Sc$_{3}$PtAl$_{3}$Ge$_{2}$ in P$\bar{6}$2m by r2SCAN meta-GGA → avg. Im ε$_{inter}$ for λ from 800 to 2500 nm 18
EuCuP in P63/mmc by r2SCAN meta-GGA → avg. Im ε$_{inter}$ for λ from 800 to 2500 nm 9.0
Sc$_{4}$Ni$_{2}$PtAu in R$\bar{3}$m by r2SCAN meta-GGA → avg. Im ε$_{inter}$ for λ from 800 to 2500 nm 22
Ta$_{4}$BC in P2/m by r2SCAN meta-GGA → avg. Im ε$_{inter}$ for λ from 800 to 2500 nm 25
YbCoGa$_{5}$ in P4/mmm by r2SCAN meta-GGA → avg. Im ε$_{inter}$ for λ from 800 to 2500 nm 31
MgCuSi in C2/m by r2SCAN meta-GGA → avg. Im ε$_{inter}$ for λ from 800 to 2500 nm 21
Ca$_{2}$ZnGe$_{3}$ in P6$_{3}$/mmc by r2SCAN meta-GGA → avg. Im ε$_{inter}$ for λ from 800 to 2500 nm 8.5
Ag$_{6}$Al in I4/mmm by r2SCAN meta-GGA → avg. Im ε$_{inter}$ for λ from 800 to 2500 nm 36